Simulation summary

## LiAgGa2Se4 (I-4)
HISS results
electron effective mass m*: 0.19 mₑ

## MgCd3Zn2S6 (P3m1), -3% biaxial strain in the (11-20) plane
HSE06 results
electron effective mass m*: 0.21 mₑ